Compound & Symmetry & Case & Theory & Result \\
\hline
Nb$_{2}$TiSe$_{6}$ & - & substitutional As impurity at the Se site (As$_\text{Se}$) (next to 1 Nb and 2 Ti) in a sheet, on 1 of 18 sublattice sites & HSE12+SOC & mean density of states in a window of roughly ±0.4 eV centred on E$_{F}$ 0.298 states/eV per atom \\
Cu$_{3}$SbS$_{4}$ & Pmn2$_{1}$ & substitutional P impurity at the Sb site (P$_\text{Sb}$), on 1 of 4 sublattice sites & r²SCAN+SOC & mean density of states in a window of roughly ±0.4 eV centred on E$_{F}$ 0.148 states/eV per atom \\
Y$_{2}$Zn$_{2}$In & P4/mbm & neutral In antisite on the Y site (In$_\text{Y}$), 30-atom host supercell & LDA & mean density of states in a window of roughly ±0.4 eV centred on E$_{F}$ 0.712 states/eV per atom \\
TiHf2TaSe8 & P2/m & Nb substituting for Hf (site 1 of 2), 1 in 4 & optB88-vdW & mean density of states in a window of roughly ±0.4 eV centred on E$_{F}$ 0.448 states/eV per atom \\
Pt$_{3}$NiAl$_{5}$ & P3m1 & - & HSE & mean density of states in a window of roughly ±0.4 eV centred on E$_{F}$ 0.385 states/eV per atom \\
ScPt$_{5}$Pd$_{2}$ & C2/m & - & GGA-PBEsol & mean density of states in a window of roughly ±0.4 eV centred on E$_{F}$ 0.894 states/eV per atom \\
TaNbN$_{2}$ & P$\bar{6}$2m & neutral vacancy on the Ta sublattice (V$_\text{Ta}$) (site 1 of 2), 36-atom host supercell & r²SCAN & mean density of states in a window of roughly ±0.4 eV centred on E$_{F}$ 0.189 states/eV per atom \\
HfTiGe & P31m & - & HSE12s & mean density of states in a window of roughly ±0.4 eV centred on E$_{F}$ 0.441 states/eV per atom \\
SrMgCu$_{10}$ & Pmmm & - & GGA-PBEsol & mean density of states in a window of roughly ±0.4 eV centred on E$_{F}$ 0.351 states/eV per atom \\
Sn$_{3}$Ge$_{3}$Si$_{2}$ & Pm & substitutional Al impurity at the Sn site (Al$_\text{Sn}$) (next to 3 Ge and 1 Sn), on 1 of 12 sublattice sites & GGA-PBEsol & mean density of states in a window of roughly ±0.4 eV centred on E$_{F}$ 0.143 states/eV per atom \\
VWO5 & C2/c & - & GGA-PBEsol & mean density of states in a window of roughly ±0.4 eV centred on E$_{F}$ 0.378 states/eV per atom \\
ScHfRuCo & F$\bar{4}$3m & substitutional Ir impurity at the Co site (Ir$_\text{Co}$), on 1 of 8 sublattice sites & BLYP & mean density of states in a window of roughly ±0.4 eV centred on E$_{F}$ 0.463 states/eV per atom; spin polarization near E$_{F}$ 11.61 %; largest local spin magnetic moment μ$_{spin}$ 0.448 Bohr magnetons \\